Calculated properties

Crystal; System; Theory; Shortest bond from adsorbate Zr to surface Ru [Å]
ZrCl4 on a (2×2)-O overlayer at hcp hollows on Ru(0001), θ_O = 1/4 ML; coverage 0.99 per nm², intact; rev-vdW-DF2; 2.75